Simulation summary

Calculations on the reaction HCl(g) → HCl(surface, split or whole) on H-terminated 4H-SiC(000-1) (one H per top C atom) after adsorption of 1.0 HCl per nm² (0.98 nm² cell) with HSE06//r2SCAN+rVV10 (remark: r2SCAN+rVV10 missed its lab check on metals; a rebuilt layer, which a real surface needn't reach; on the hexagonally stacked one of this polytype's two terraces) yield an average reaction energy from zero to this coverage of -0.26 eV. With DD-RSH-CAM, we obtain for a Cu_Sb center in BiSbTe3 (P2/m, No. 10) (an ordered alloy) a nearest-neighbor Cu-Te distance (charge state -2) of 2.61 angstrom and a displacement of Cu from the lattice site in charge state -2 of 1.21 angstrom. With r2SCAN+rVV10, we obtain for the reaction Si-O + NH3 → Si-NH2 + H-O of one molecule with one Si-O bond in densified amorphous SiO2 (at one 1.62 Å bond picked as typical, with the attacked Si bonded to 4 O, and the leaving O to 2 Si at an angle of 125° to the bond) (remark: the glass is a bond-switching model; a higher saddle may lie on the way) a zero-point vibrational energy (ZPVE) correction to the saddle-point energy relative to the free molecule and the gas-free glass of 0.03 eV. With r2SCAN+rVV10, we obtain for polar orthorhombic (Pca21) ZrO2 ((011) film at -3% biaxial strain, uniform polarization reversal through the tetragonal structure) (remark: this method missed its lab check; real films switch at far lower fields) an Ec (intrinsic, max. path slope, forward) of 9.4 MV/cm and an intrinsic Ec from the steepest slope of the path (backward) of 9.1 MV/cm. Calculations on the O_i-Al_Y complex in cubic yttrium oxide (Ia-3, No. 206) (charge +1, spin 1/2, on the Y site with 6 O at a mean 2.28 Å, about C1 symmetry, nucleus: Al with 5 O at 1.82 to 2.09 Å, part of the defect, 3.03 Å from the atom with the most spin) with r2SCAN on HSE06 geometries (remark: this charge is never the stable one; the isotropic part lacks core polarization) yield a ²⁷Al Fermi contact coupling A_iso of -6.16 MHz and an axial part b of the aluminum-27 hyperfine interaction (A∥ = A_iso + 2b) of 0.38 MHz. With ωB97M-V/SMD//B3LYP-D4, we obtain for the aqueous cleavage of the Ge-F bond of Ge(OH)3-F by H3PO4 (3 further explicit waters, etchant at 1 mol/L, associative path) (remark: this method missed its lab check) a maximum Gibbs energy rise from the reactants or any minimum to a later transition state at 25 °C of 45.5 kJ/mol and a log₁₀(k_TST/s⁻¹) per bond (25 °C, [etchant] = 1 M) of 4.8. Calculations on a Se_O center in cubic dysprosium oxide with G0W0@r2SCAN + r2SCAN relaxation energies (remark: an unsure finite-size correction; the host's gap may be too narrow; not converged with the cell's size; not checked against measurements; 4f levels left out) yield a transition level ε(+4/+2) measured from the VBM of 1.15 eV. Calculations on gaseous La(SH)2 (name: bis(sulfanyl)lanthanum) with binary-encounter-Bethe (BEB) theory on G0W0 levels//ωB97X-D3(BJ) (remark: not checked against measurements) yield a total ionization cross section at an incident electron energy of 50 eV of 16.7 Å², a total ionization cross section at an incident electron energy of 70 eV of 16.4 Å², a total ionization cross section at an incident electron energy of 100 eV of 14.9 Å², a total ionization cross section at an incident electron energy of 200 eV of 10.9 Å², a total ionization cross section at an incident electron energy of 500 eV of 5.97 Å² and a total ionization cross section at an incident electron energy of 1000 eV of 3.52 Å². Calculations on a La_In center in wurtzite indium nitride (neutral) with PBEsol (remark: the host's gap nearly or wholly closes in this functional) yield a La–N bond-stretching stiffness for each of the 3 N atoms closest to La of 6.5 eV/Å² and a bond-stretching force constant k between La and its 4th closest N atom of 5.6 eV/Å². With LAK on r2SCAN geometries, we obtain for an O atom (bonded to 1 In, 1 Ga and 2 Zn; 3.92 Å from the defect) at interstitial H (charge -1; as H on metal; nearest metals Ga at 1.6 Å, Ga at 1.8 Å, Ga at 2.8 Å, In at 3.0 Å and Ga at 3.2 Å) in amorphous multicomponent oxide with In, Ga and Zn cations in a mole ratio of 1:2:1 (remark: such values missed their lab check; a learned potential made the glass; usually not the lowest form at this charge) an oxygen-17 quadrupolar coupling C_Q of -2.36 MHz. With optB88-vdW//rev-vdW-DF2, we obtain for H2* dissociation to 2 H* on Ir(211) + 2.2 hfac/nm² (1.82 nm² cell, hfac: hexafluoroacetylacetonate) (remark: not checked against measurements; it may split as it lands) a ΔEr (each adsorbed species calculated separately) of -0.74 eV. With PBEsol, we obtain for La-doped wurtzite Zn0.67Mg0.33O with La on 4.17% of cation sites and charge-compensating vacancies on 2.08% of cation sites (stress-free, one quasi-random Zn29Mg16La2O48 cell, uniform polarization reversal through the layered hexagonal structure) (remark: not checked against measurements) a ferroelectric switching energy barrier of 46.0 meV per formula unit, an E_reversed − E_initial (dopants fixed in place) of 0.8 meV per formula unit and a c-axis spontaneous polarization, half the polarization change on switching of 73.7 μC cm⁻². With RPBE//rev-vdW-DF2, we obtain for Rh(Me-amd)(CO)2 adsorbed on Rh(111) precovered with 7.6 CO per nm² (1.57 nm² cell, Me-amd: N,N'-dimethylacetamidinate) (remark: the same calculation in rev-vdW-DF2 missed its lab check on clean surfaces) a ΔE_ads (negative for stable adsorption) of 1.47 eV. Calculations on an In atom (bonded to 5 O at 2.06 to 2.34 Å) in amorphous multicomponent oxide with In, Ga and Zn cations in a mole ratio of 1:1:2 (defect-free, quenched sample 7) with r2SCAN (remark: such values missed their lab check, which had only other elements; a learned potential made the glass; the sign means little, as η is near 1) yield a quadrupole coupling constant C_Q of ¹¹⁵In of -199 MHz and an electric-field-gradient (EFG) asymmetry η of 0.96. With PBEsol on HSE06 geometries, we obtain for the Y_Hf-Ga_Hf complex in ordered Hf0.5Zr0.5O2 (Pc, No. 7) (polar orthorhombic phase, Hf and Zr in alternate (001) planes, charge -1, spin 1/2, about C1 symmetry) (remark: a lower, rearranged state exists) a sum of Ga atomic spin populations of -0.01 electrons, a sum of Hf atomic spin populations of 0.00 electrons, a sum of O atomic spin populations of 1.02 electrons, a sum of Y atomic spin populations of 0.00 electrons and a sum of Zr atomic spin populations of -0.01 electrons. Calculations on an ordered monolayer of the sulfonic acid C8H18O3S (R-SO3H → RSO3* + H*, R = octyl, H* on a surface anion) on bare tetragonal SrTiO3(001), TiO2-ended (3.3 molecules per nm², 1 per cell) with rev-vdW-DF2 (remark: not checked against measurements) yield an energy of reaction per attached molecule starting from the unfunctionalised substrate and the gas (negative if downhill) of -3.28 eV and a reaction energy per unit area relative to the uncoated surface and gas-phase molecules (negative = favorable) of -10.8 eV/nm². Calculations on a Li_i center in zinc-blende gallium arsenide (F-43m, No. 216) (charge +1) with r2SCAN + T-matrix (remark: not checked against measurements; the defect's scattering is probably a little low; a charged defect's resonance can depend on the cell's size) yield a lowest resonance frequency in phonon scattering from the phase shifts, including broad resonances of 3.5 THz. Calculations on substitutional vanadium on the hafnium site in zircon-type hafnium silicate (in its lowest form at each charge) with r2SCAN (remark: not checked against measurements) yield a ΔV_rel (q = -2, EF = EV) of 5.2 Å³ and a defect relaxation volume in charge state -2 at EF = E_CBM of -2.7 Å³. With transition-state theory on r2SCAN+rVV10, we obtain for the etch step (*Si)3SiBr + HCl(g) → (*Si)2SiBrCl + *SiH (HCl breaking the Si-Si back bond) on slab of Si(111) whose top-layer atoms are each capped with one Br (1.15 nm² cell) (remark: this method missed its lab check on barriers) a decadic logarithm of the barrier-crossing frequency per vacant site in s⁻¹ from the gas at 1 Torr and 25 °C of -57.5, a decadic logarithm of the barrier-crossing frequency per vacant site in s⁻¹ from the gas at 1 Torr and 250 °C of -31.9, a decadic logarithm of the barrier-crossing frequency per vacant site in s⁻¹ from the gas at 1 Torr and 600 °C of -18.2, a log10(k/s⁻¹) for barrier crossing from the adsorbed state at 25 °C of -51.7 and a log10(k/s⁻¹) for barrier crossing from the adsorbed state at 250 °C of -25.1. Calculations on N trapped at a vacancy of Ni in nickel disilicide (Fm-3m, No. 225) (N next to 3 Si, including the vacancy's formation, N taken from NH3 with release of H2, removed Ni referred to the pure element) with RPBE on rescaled r2SCAN geometries (remark: not checked against measurements) yield a solution energy E_sol excluding zero-point energy of 3.77 eV and a ΔE_sol (with r2SCAN ZPE correction) of 3.38 eV. Calculations on Ge on Si's site in ZrSi2 (Cmcm) (the lowest of the inequivalent sites, rich limits set by the pure elements or spontaneous vacancies, ignoring other compounds) with optB86b-vdW on r2SCAN geometries (remark: not checked against measurements) yield a solution energy of Ge under Zr-rich conditions, relative to bulk Ge of -0.94 eV and a solution energy of Ge under Si-rich conditions, relative to bulk Ge of 0.06 eV. With HSE06, we obtain for O_i near the a-HfO2/a-InGa3Zn2O8 interface (0.2 Å into the amorphous InGa3Zn2O8 from interface 1, bonded to 1 Hf + 1 O + 1 Zn at charge 0, bonded to 1 Hf + 1 In + 1 Zn at charge -2, Fermi level at the VBM of amorphous InGa3Zn2O8, against O2 molecules) (remark: one site in one model; not converged with the cell's size; not checked against measurements) a formation energy for a defect charge of 0 of 1.03 eV. With r2SCAN+rVV10, we obtain for a free-standing (-111) film of 6 cation layers cut from monoclinic (P21/c) ZrO2 (with 2 H2O taken up on each face, doped with 2 La for Zr and 1 O vacancy per 44 Å² cell, dopants in the middle layers) (remark: not checked against measurements) an E_sol (from h-La2O3, releasing m-ZrO2) of 0.880 eV per La. With r2SCAN on HSE06 geometries, we obtain for the Si_Hf-Si_Hf complex in polar orthorhombic hafnium oxide (Pca21, No. 29) (charge -1, spin 1/2, about C1 symmetry, nucleus: O with 3 Hf at 2.07 to 2.12 Å, 2.85 Å from the atom with the most spin) (remark: this charge is never the stable one; the electron may be partly the host's own; in a test radical the isotropic part was over 25% off the all-electron value) an isotropic hyperfine interaction with the oxygen-17 nucleus of -50.2 MHz and an anisotropic ¹⁷O hyperfine coupling constant b (A∥ = a + 2b) of -7.02 MHz. With HSE06 on r2SCAN geometries, we obtain for InAlP2 (P-4m2) doped with zinc to 6.8×10²⁰ cm⁻³ (6.25% of the indium sites) (ordered alloy, periodic array of neutral dopants, at the undoped r2SCAN lattice, no spin-orbit coupling) (remark: this method missed its lab check) an optical m* (undoped host, RBA, same hole density p) of 0.637 m0 and an unscreened plasma frequency ħω_p (rigid-band model of the undoped host, same hole density) of 1.21 eV. Calculations on the etch step CF3I(g) → CF3 (on 1 O and 1 Ti) + I (on 1 Ti), with the surface's Ti-O parted (CF3I breaking its C-I bond) on clean anatase TiO2(001) (1.28 nm² cell) with r2SCAN+rVV10 (remark: the surface is metastable, as it has a lower form) yield an I-C separation at the saddle point (bond broken in the reaction) of 2.76 angstrom and a lower-bound estimate of the imaginary harmonic frequency at the transition state of 301 1/cm. Calculations on one Ar atom in glassy Ga2O3 (at one cell's bottleneck, centred 2.05 Å from the nearest atom of the undisturbed glass, closest contact Ar to Ga 2.48 Å, at the transition state) with r2SCAN+rVV10 (remark: a learned potential made the glass; bonds of the glass change; one of the path's saddles is unconfirmed, so the barrier may be too low; a lower path may be missing) yield a guest harm. vib. freq. (highest, glass fixed) of 300 1/cm and an ω_harm of the guest (2nd highest mode, fixed host) of 230 1/cm. Calculations on a shorted capacitor of polar (Pca21) Hf0.5Zr0.5O2 (001) between Mo(110) electrodes (8 cation planes thick, ordered alloy, bcc Mo strained to fit the film, abrupt single-domain model, polarization counted from cubic fluorite, with Ta in place of the metal of the electrode's first plane at its top interface, polarized away from the top interface, planes counted from the interface that the polarization points away from) with r2SCAN+rVV10 (remark: not checked against measurements) yield an out-of-plane polar offset Δz(cation–anion) at cation plane 2 of 0.28 angstrom, an out-of-plane polar offset Δz(cation–anion) at cation plane 3 of 0.29 angstrom, an out-of-plane polar offset Δz(cation–anion) at cation plane 4 of 0.29 angstrom, an out-of-plane polar offset Δz(cation–anion) at cation plane 5 of 0.30 angstrom, an out-of-plane polar offset Δz(cation–anion) at cation plane 6 of 0.30 angstrom and an out-of-plane polar offset Δz(cation–anion) at cation plane 7 of 0.29 angstrom. With PW6B95-D3(BJ)//ωB97X-D3(BJ) (ωB97X-V for some structures), we obtain for the formation of Mo(N(CH3)2)3(SiH3) and SiH3N(CH3)2 from Mo(N(CH3)2)4 and Si2H6 in the gas phase (remark: not checked against measurements) a Δ‡H at 298 K (triplet PES, referenced to separated reactants) of 89.9 kJ/mol. Calculations on the reaction Ni(iPr-amd)2* → Ni(CH3CH(CH3)NC(CH2)NCH(CH3)CH3)(iPr-amd)* + H* on Ni/Si-terminated NiSi(111) precovered with 3.9 I per nm² (1.54 nm² cell, iPr-amd: N,N'-diisopropylacetamidinate) with RPBE//rev-vdW-DF2 (remark: the barrier may be too high, as the path starts above the reactants' lowest state; it binds differently on the clean surface) yield a TS energy shift, covered minus clean surface, gas-referenced of 1.11 eV. With optB88-vdW//rev-vdW-DF2, we obtain for the transfer of one CH3 group from adsorbed Al(Me-amd)(CH3)2 to the Al/Ru-terminated RuAl(110) surface to leave adsorbed Al(Me-amd)(CH3) (Me-amd: N,N'-dimethylacetamidinate) (remark: this method puts whole depositions too far uphill) a ΔEr (each adsorbed species calculated separately) of -0.23 eV. Calculations on Si_1 on Re(0001) with PBEsol (remark: not checked against measurements) yield an Ead, free-atom reference (negative for exothermic adsorption) of -5.625 eV.